DFT results

| compound | space group | system | method | remark | A_iso(⁸⁹Y) [MHz] | Y-89 axial HFCC b (A∥ = a_iso + 2b) [MHz] |
|---|---|---|---|---|---|---|
| alpha-Al2O3 | - | yttrium-vacancy pair (Y_Al–V_O), charge +1, spin 1/2, about C1 symmetry, nucleus: Y with 9 O at 2.07 to 3.04 Å, part of the defect, 3.06 Å from the atom with the most spin | r2SCAN on HSE06 geometries | the isotropic part lacks core polarization | -143 | -13.1 |
| C-type Y2O3 | - | fluorine-fluorine pair (F_O–F_O), charge -1, spin 1/2, about C1 symmetry, nucleus: Y with 6 O at 2.25 to 2.37 Å, 3.67 Å from the atom with the most spin | r2SCAN on HSE06 geometries | hardly checked against measurements for such a metal; the orbital term is left out, and may be large; the isotropic part lacks core polarization | -15.8 | -3.04 |
| HfZrO4 | Pc | Y on Hf's site next to interstitial H, polar orthorhombic phase, Hf and Zr in alternate (001) planes, charge +1, spin 1/2, about C1 symmetry, nucleus: Y with 8 O at 2.14 to 3.06 Å and 1 H at 2.74 Å, part of the defect, 2.38 Å from the atom with the most spin | HSE06 | the isotropic part lacks core polarization | 0.96 | -0.58 |
| wurtzite AlN | P63mc | yttrium-vacancy pair (Y_Al–V_N), charge +2, spin 1/2, about Cs symmetry, nucleus: Y with 4 N at 2.14 to 2.83 Å, part of the defect, 3.16 Å from the atom with the most spin | DD-PBE0 on HSE06 geometries | the isotropic part lacks core polarization | -94.4 | -12.5 |
| anatase TiO2 | I41/amd | F on O's site next to Y on Ti's site, charge +1, spin 1/2, about C2v symmetry, nucleus: Y with 5 O at 2.14 to 2.33 Å and 1 F at 2.22 Å, part of the defect, 2.33 Å from the atom with the most spin | HSE06 | a lower, rearranged state exists; the isotropic part lacks core polarization | 5.13 | -0.46 |